## rhombohedral RbAlC2O6 in R-3
r²SCAN results
remark: doubtful
hole mass (harmonic mean over directions): 4.160 m_e

## MgPbHg2S4 in Cm
mTASK results
hole mass (harmonic mean over directions): 0.960 m_e